{"compound": "Si(100)-(2×1), with one NH2 and one H on each dimer, and every NH2 on the same side of the row", "system": "reaction Si-H* + MoCl5 → Si-Cl* + MoHCl4, 1.18 nm² cell, gas at 10 Pa", "method": "transition-state theory on optB88-vdW//r²SCAN+rVV10", "remark": "r2SCAN+rVV10 missed its lab check on sticking probabilities; includes a rearrangement of the surface; the adsorbed molecule has a nearly broken bond; with estimated vibrations", "common logarithm of the forward reaction rate coefficient (per second, from the adsorbed state) at 250 °C": 2.2}
{"compound": "bare cubic TaN(100), distorted", "system": "reaction BuSH → SH* + C4H9* (BuSH = butanethiol), 1.54 nm² cell, gas at 10 Pa", "method": "transition-state theory on rev-vdW-DF2//r²SCAN+rVV10", "remark": "this method missed its lab check on sticking probabilities; a structure isn't fully relaxed; its electronic state is in doubt; the ideal slab's distortion is peculiar to this cell; with estimated vibrations", "common logarithm of the forward reaction rate coefficient (per second, from the adsorbed state) at 250 °C": 5.4}
{"compound": "amorphous SiO₂ with 4.1 OH per 100 Å² of surface", "system": "reaction O-[C3H9Si]* + Si(OH)(OtBu)3 → O-Si(OtBu)3* + [C3H9Si]OH (Si(OH)(OtBu)3 = tris(tert-butoxy)(hydroxy)silane) at a full inhibitor layer of (dimethylamino)trimethylsilane (bound by SiMe3(NMe2) + H* → SiC3H9* + C2H7N; 2.8 per nm²), lateral cell area 1.45 nm², under 10 Pa of gas", "method": "transition-state theory on rev-vdW-DF2//r²SCAN+rVV10", "remark": "not checked against measurements; from a constrained structure, not a true saddle; one patch of a glass that a learned potential made; the slab has a lower form; with estimated vibrations", "common logarithm of the forward reaction rate coefficient (per second, from the adsorbed state) at 250 °C": -22.5}
{"compound": "bare Cu(111)", "system": "reaction [C4H9S]* + SiH2(NEt2)2 → NEt2* + [C4H9S]SiH2(NEt2) (SiH2(NEt2)2 = bis(diethylamino)silane) at a full inhibitor layer of butanethiol (bound by BuSH → C4H9S* + ½ H2; 6.1 per nm²), less one molecule per cell,, 1.48 nm² cell, gas at 10 Pa", "method": "transition-state theory on optB88-vdW//r²SCAN+rVV10", "remark": "not checked against measurements; from a constrained structure, not a true saddle; with estimated vibrations", "common logarithm of the forward reaction rate coefficient (per second, from the adsorbed state) at 250 °C": -25.8}
{"compound": "bare TiN(100)", "system": "reaction [C6H5N]H* + Si2Cl6 → [C6H5N]Si(SiCl3)Cl2* + HCl at a full inhibitor layer of aniline (bound by aniline → C6H6N* + ½ H2; 4.5 per nm²), less one molecule per cell,, 1.78 nm² cell, gas at 10 Pa", "method": "transition-state theory on rev-vdW-DF2//r²SCAN+rVV10", "remark": "not checked against measurements; from a constrained structure, not a true saddle; with estimated vibrations", "common logarithm of the forward reaction rate coefficient (per second, from the adsorbed state) at 400 °C": 0.5}
{"compound": "hydroxylated wz-ZnO(0001) slab with a bridging OH surface density of 5.6 nm⁻²", "system": "reaction O-[C3H9Si]* + Ru(EtCp)2 → O-Ru(EtCp)* + [C3H9Si]EtCp (Ru(EtCp)2 = bis(ethylcyclopentadienyl)ruthenium) at a full inhibitor layer of (dimethylamino)trimethylsilane (bound by SiMe3(NMe2) + H* → SiC3H9* + C2H7N; 2.8 per nm²), less one molecule per cell,, lateral cell area 1.44 nm², under 10 Pa of gas", "method": "transition-state theory on optB88-vdW//r²SCAN+rVV10", "remark": "not checked against measurements; from a constrained structure, not a true saddle; the polar slab has an unscreened field; with estimated vibrations", "common logarithm of the forward reaction rate coefficient (per second, from the adsorbed state) at 250 °C": -33.5}
{"compound": "bare W(110)", "system": "reaction [C11H26NSi]* + HfCp(NMe2)3 → NMe2* + [C11H26NSi]Hf(C5H5)(NMe2)2* (HfCp(NMe2)3 = (cyclopentadienyl)tris(dimethylamido)hafnium) at a full inhibitor layer of (dimethylamino)dimethyl(octyl)silane (bound by SiMe2(nOct)(NMe2) → SiC11H26N* + CH3*; 1.3 per nm²), 1.48 nm² cell, gas at 10 Pa", "method": "transition-state theory on optB88-vdW//r²SCAN+rVV10", "remark": "not checked against measurements; from a constrained structure, not a true saddle; with estimated vibrations", "common logarithm of the forward reaction rate coefficient (per second, from the adsorbed state) at 250 °C": -36.4}
{"compound": "bare molybdenum(110)", "system": "reaction Mo(PhEt)2 → Mo(PhEt)* + PhEt* (Mo(PhEt)2 = bis(ethylbenzene)molybdenum) at a full inhibitor layer of acetylacetone (enol) (bound by Hacac → C5H7O2* + ½ H2; 3.3 per nm²), less one molecule per cell,, lateral cell area 1.54 nm², under 10 Pa of gas", "method": "transition-state theory on r²SCAN+rVV10", "remark": "not checked against measurements; from a constrained structure, not a true saddle; the top may be a constrained point on the way into the layer; with estimated vibrations", "common logarithm of the forward reaction rate coefficient (per second, from the adsorbed state) at 250 °C": -13.5}
{"compound": "amorphous Al₂O₃ with 7.2 OH per 100 Å² of surface", "system": "reaction [C2H3O2]* + MoO2(acac)2 → acac* + [C2H3O2]MoO2(acac)* (MoO2(acac)2 = bis(acetylacetonato)dioxomolybdenum) at a full inhibitor layer of acetic acid (bound by AcOH + OH* → C2H3O2* + H2O; 5.4 per nm²), less one molecule per cell,, lateral cell area 1.11 nm², under 10 Pa of gas", "method": "transition-state theory on optB88-vdW//r²SCAN+rVV10", "remark": "not checked against measurements; from a constrained structure, not a true saddle; one patch of a glass that a learned potential made; the reference layer relaxed to a lower form; the slab has a lower form; with estimated vibrations", "common logarithm of the forward reaction rate coefficient (per second, from the adsorbed state) at 250 °C": -12.6}
{"compound": "hydroxylated hexagonal La₂O₃(0001) (10.0 OH/nm²)", "system": "reaction MoO2Cl2 → MoO2Cl* + Cl* at a full inhibitor layer of butanethiol (bound by BuSH + OH* → C4H9S* + H2O; 5.8 per nm²), less one molecule per cell,, lateral cell area 1.20 nm², under 10 Pa of gas", "method": "transition-state theory on optB88-vdW//r²SCAN+rVV10", "remark": "not checked against measurements; from a constrained structure, not a true saddle; the slab has a lower form; the surface has many forms, and lower ones may exist; the top may be a constrained point on the way into the layer; the top of the way in, as none of the reaction's own was located; with estimated vibrations", "common logarithm of the forward reaction rate coefficient (per second, from the adsorbed state) at 400 °C": 10.3}
{"compound": "OH-covered wurtzite CoO(0001) (5.7 bridging OH/nm²) as a model for the native oxide on Co", "system": "reaction Mo(cht)(CO)3 → Mo(cht)(CO)2* + CO (Mo(cht)(CO)3 = tricarbonyl(cycloheptatriene)molybdenum), lateral cell area 1.40 nm², under 10 Pa of gas", "method": "transition-state theory on optB88-vdW//r²SCAN+rVV10", "remark": "r2SCAN+rVV10 missed its lab check on sticking probabilities; an approximate top, which may be no true saddle; includes a rearrangement of the surface; the adsorbed molecule has a nearly broken bond; the saddle may be that of another motion; this method nearly closes the oxide's gap", "common logarithm of the forward reaction rate coefficient (per second, from the adsorbed state) at 250 °C": 4.8}
{"compound": "hydroxylated monoclinic ZrO2(-111), with 4.5 bridging OH per nm², carrying the product of O-H* + MoO2(acac)2 → O-MoO2(acac)* + Hacac", "system": "reaction MoO2(acac)* + H2 → (MoO2(acac)·H2)* (with its H-H bond parted), lateral cell area 1.33 nm², under 10 Pa of gas", "method": "transition-state theory on optB88-vdW//r²SCAN+rVV10", "remark": "not checked against measurements; a lower path may exist; with estimated vibrations", "common logarithm of the forward reaction rate coefficient (per second, from the adsorbed state) at 250 °C": -6.9}
{"compound": "bare β-Mo2N(001)", "system": "reaction Hf(NMe2)4 → Hf(NMe2)3* + NMe2* (Hf(NMe2)4 = tetrakis(dimethylamido)hafnium), lateral cell area 1.44 nm², under 10 Pa of gas", "method": "transition-state theory on rev-vdW-DF2//r²SCAN+rVV10", "remark": "this method missed its lab check on sticking probabilities; its electronic state is in doubt; r2SCAN+rVV10's magnetism here may be an artefact; the saddle may be that of another motion; the slab has a lower form; with estimated vibrations", "common logarithm of the forward reaction rate coefficient (per second, from the adsorbed state) at 250 °C": 6.3}
{"compound": "amorphous HfO₂ with 6.7 OH per 100 Å² of surface", "system": "reaction [C3H3N2]H* + HfCl4 → [C3H3N2]HfCl3* + HCl at a full inhibitor layer of imidazole (bound by imidazole + OH* → C3H3N2* + H2O; 3.3 per nm²), lateral cell area 1.19 nm², under 10 Pa of gas", "method": "transition-state theory on r²SCAN+rVV10", "remark": "not checked against measurements; an unconfirmed saddle; one patch of a glass that a learned potential made; with estimated vibrations", "common logarithm of the forward reaction rate coefficient (per second, from the adsorbed state) at 250 °C": -7.0}
{"compound": "amorphous MoO3 with 4.1 OH per nm² (a model of molybdenum's native oxide), carrying the product of Mo(cht)(CO)3 → Mo(cht)(CO)2* + CO", "system": "reaction Mo(cht)(CO)2* + H2 → MoH(cht)(CO)2* + H* (with that H on an atom that held the fragment), lateral cell area 1.46 nm², under 10 Pa of gas", "method": "transition-state theory on rev-vdW-DF2//r²SCAN+rVV10", "remark": "not checked against measurements; a higher saddle may lie on the way; a lower path may exist; a spin crossing wasn't calculated; one patch of a glass that a learned potential made; the adsorbed and transition states count from slightly different forms of the surface; the precursor's own reaction is doubtful; the reference surface relaxed to a lower form; the surface rearranged as it relaxed; with estimated vibrations", "common logarithm of the forward reaction rate coefficient (per second, from the adsorbed state) at 250 °C": -7.4}
{"compound": "hydroxylated rutile SnO2(110), with 4.7 terminal OH and 4.7 bridging OH per nm²", "system": "reaction O-[C3H9Si]* + MoCl5 → O-MoCl4* + [C3H9Si]Cl at a full inhibitor layer of (dimethylamino)trimethylsilane (bound by SiMe3(NMe2) + H* → SiC3H9* + C2H7N; 2.3 per nm²), 1.29 nm² cell, gas at 10 Pa", "method": "transition-state theory on HSE06-D3(BJ)//r²SCAN+rVV10", "remark": "not checked against measurements; from a constrained structure, not a true saddle; sensitive to the slab's thickness; with estimated vibrations", "common logarithm of the forward reaction rate coefficient (per second, from the adsorbed state) at 400 °C": -8.8}
{"compound": "bare ruthenium(0001)", "system": "reaction [C5H14NSi]* + Cu(hfac)2 → hfac* + [C5H14NSi]Cu(hfac)* (Cu(hfac)2 = bis(hexafluoroacetylacetonato)copper) at a full inhibitor layer of (dimethylamino)trimethylsilane (bound by SiMe3(NMe2) → SiC5H14N* + ½ H2; 1.9 per nm²), lateral cell area 1.57 nm², under 10 Pa of gas", "method": "transition-state theory on optB88-vdW//r²SCAN+rVV10", "remark": "not checked against measurements; from a constrained structure, not a true saddle; the adsorbed precursor is ionized, so this holds only at about one per cell; with estimated vibrations", "common logarithm of the forward reaction rate coefficient (per second, from the adsorbed state) at 250 °C": 4.2}
{"compound": "amorphous Si3N4 with 4.3 F and 4.3 NH per nm²", "system": "reaction Hf(MeCp)2Me(OMe) → Hf(MeCp)2(OMe)* + Me* (opening one of the surface's Si-N bonds; Hf(MeCp)2Me(OMe) = methoxo(methyl)bis(methylcyclopentadienyl)hafnium), 1.16 nm² cell, gas at 10 Pa", "method": "transition-state theory on optB88-vdW//r²SCAN+rVV10", "remark": "r2SCAN+rVV10 missed its lab check on sticking probabilities; its edge-sharing tetrahedra may be unusually reactive; one patch of a glass that a learned potential made; the saddle may be that of another motion; the slab has a lower form; with estimated vibrations", "common logarithm of the forward reaction rate coefficient (per second, from the adsorbed state) at 250 °C": -1.3}
{"compound": "hydrogen-passivated Si₀.₅Ge₀.₅(100)-(2×1) surface with a single H on every dimer atom", "system": "reaction Ge-H* + SiCl4 → Ge-SiCl3* + HCl, lateral cell area 1.22 nm², under 10 Pa of gas", "method": "transition-state theory on HSE06-D3(BJ)//r²SCAN+rVV10", "remark": "r2SCAN+rVV10 missed its lab check on sticking probabilities; one random arrangement of the alloy; other bonds change too; with estimated vibrations", "common logarithm of the forward reaction rate coefficient (per second, from the adsorbed state) at 250 °C": -5.4}
{"compound": "amorphous Si₂N₂O surface terminated with 1.7 NH₂, 3.4 OH and 3.4 NH groups per nm²", "system": "reaction N-H* + Ru(dmbd)(CO)3 → N-Ru(CO)3(dmbd·H)* (Ru(dmbd)(CO)3 = tricarbonyl(2,3-dimethylbutadiene)ruthenium), lateral cell area 1.18 nm², under 10 Pa of gas", "method": "transition-state theory on rev-vdW-DF2//r²SCAN+rVV10", "remark": "this method missed its lab check on sticking probabilities; a lower path may exist; its edge-sharing tetrahedra may be unusually reactive; one patch of a glass that a learned potential made; the slab has a lower form; with estimated vibrations", "common logarithm of the forward reaction rate coefficient (per second, from the adsorbed state) at 250 °C": -4.3}
{"compound": "bare TiSi₂(001) in the C54 phase", "system": "reaction Hf(NMe2)4 → Hf(NMe2)3* + NMe2* (Hf(NMe2)4 = tetrakis(dimethylamido)hafnium) at a full inhibitor layer of ethanol (bound by EtOH → C2H5O* + H*; 5.1 per nm²), less one molecule per cell,, lateral cell area 1.57 nm², under 10 Pa of gas", "method": "transition-state theory on rev-vdW-DF2//r²SCAN+rVV10", "remark": "not checked against measurements; a lower path may exist; from a constrained structure, not a true saddle; the slab has a lower form; with estimated vibrations", "common logarithm of the forward reaction rate coefficient (per second, from the adsorbed state) at 250 °C": -5.6}
{"compound": "Cu2O(100) with 5.6 bridging OH per nm² (a model of copper's native oxide), carrying the product of O-H* + MoO2(acac)2 → O-MoO2(acac)* + Hacac", "system": "reaction MoO2(acac)* + H2 → MoHO(OH)(acac)*, lateral cell area 1.43 nm², under 10 Pa of gas", "method": "transition-state theory on rev-vdW-DF2//r²SCAN+rVV10", "remark": "not checked against measurements; the precursor's own reaction is doubtful; with estimated vibrations", "common logarithm of the forward reaction rate coefficient (per second, from the adsorbed state) at 250 °C": -1.0}
{"compound": "bare cobalt(0001)", "system": "reaction [C4H9S]* + CoCp2 → C5H5* + [C4H9S]Co(C5H5) (CoCp2 = bis(cyclopentadienyl)cobalt) at a full inhibitor layer of butanethiol (bound by BuSH → C4H9S* + ½ H2; 6.1 per nm²), less one molecule per cell,, lateral cell area 1.47 nm², under 10 Pa of gas", "method": "transition-state theory on rev-vdW-DF2//r²SCAN+rVV10", "remark": "not checked against measurements; a structure isn't fully relaxed; an inhibitor lifts off the surface, over an unknown barrier; from a constrained structure, not a true saddle; its electronic state is in doubt; with estimated vibrations", "common logarithm of the forward reaction rate coefficient (per second, from the adsorbed state) at 250 °C": -14.7}